Q: What does BEEF-vdW give for orthorhombic RuCo [Pmma] (lattice fixed to that of RuIr)?
A: The density of states within about 0.2 eV of the Fermi level is 1.482 states/eV per atom, the mean Fermi velocity is 2.535 10⁵ m/s, the spin polarisation near the Fermi level is -4.71 % and the largest spin moment on one atom is 1.550 μB.